Calculated properties

C DB (C3≡C•, central C on a top-layer Si site) near the SiO2/4H-SiC interface (polar faces, model 4), 0.9 Å into the 4H-SiC from interface 1, the Si face, (0001), of 4H-SiC against SiO2, total charge 0, reaction: C-H + H2O → C-OH + H2; HISS (remark: one path at one site in one model; not checked against measurements); activation energy of the forward reaction: 5.16 eV
O DB back-bonded to one Si near SiO2/Si(001), structure model 2, 3.4 Å into the amorphous SiO2 from interface 2, total charge 0, reaction: O-H + H′2 → O-H′ + HH′; HSE06 (remark: one path at one site in one model; this method missed its lab check); activation energy of the forward reaction: 2.61 eV; back-reaction barrier, E_b,rev: 2.64 eV; reaction energy: -0.02 eV